We ran r²SCAN on an atomically thin sheet of InSe and found that its average in-plane Young's modulus of the sheet is 25.96 N/m.